Within DFT (r2SCAN), trigonal Ba3Pb2MgO6 [P-3m1] is found to have an energy separation between the two highest valence bands of 0.07 eV.